Simulation summary

Within HSE06 + SOC, holes in double perovskite Ca2ScTaO6 is found to have a S at carrier concentration 1e+18 cm⁻³ and T = 900 K of 895 μV K⁻¹, a S at carrier concentration 1e+19 cm⁻³ and T = 900 K of 697 μV K⁻¹, a S at carrier concentration 1e+20 cm⁻³ and T = 900 K of 499 μV K⁻¹ and a S at carrier concentration 1e+21 cm⁻³ and T = 900 K of 307 μV K⁻¹.